β-Ga2O3 (C2/m) by PBEsol (partly with r²SCAN force constants) -> highest phonon frequency ν_max 23.1 THz, directionally averaged longitudinal sound velocity 6.88 km/s